- SiTaZr, film with its surfaces parallel to the (001) planes, about 7 Å thick (on the ordered crystal's own axes), with Nb for the outermost Zr: mBEEF DOS within ~0.2 eV of EF 0.441 states/eV per atom